germanium monotelluride in P6₃mc, (101̄0) face by r2SCAN+rVV10 -> surface energy 0.34 J/m^2
Lu₂Hf in C2/m, (4 0 1̄) face by DFT (r2SCAN) -> surface energy 1.32 J/m^2